{"formula": "Au2AgZn", "sg": "Cmmm", "xc": "PBEsol", "remark": "without LO-TO splitting", "maximum zone-center phonon frequency (no LO-TO splitting) [cm-1]": 193}
{"formula": "Ca2Rh3", "sg": "Immm", "xc": "PET-OMat-S (machine-learned potential)", "remark": "without LO-TO splitting", "maximum zone-center phonon frequency (no LO-TO splitting) [cm-1]": 234}